[PBEsol on HSE06 geometries] tetragonal rutile tin(IV) oxide, Mg-on-Sn substitution (Mg_{Sn}), charge +1, spin 3/2, about Cs symmetry, nucleus: Sn with 6 O at 2.02 to 2.20 Å, 2.2 Å from the atom with the most spin, mean of 2 alike (remark: a lower, rearranged state exists; the ground state is unsure; not a gapped ground state in this method; the isotropic part lacks core polarization): isotropic ¹¹⁹Sn hyperfine coupling a = 62.8 MHz, axial ¹¹⁹Sn hyperfine coupling b (A∥ = a + 2b) = 1.24 MHz